DFT results

With rev-vdW-DF2, we obtain for HCl adsorption on the Ru/Si-terminated CsCl-type RuSi(110) surface bearing 7.2 Cl per nm² (slab area 0.97 × 10⁻¹⁴ cm² per cell) (remark: an adsorbed state may be short-lived) a Cl–H bond length in the adsorbate of 1.33 angstrom.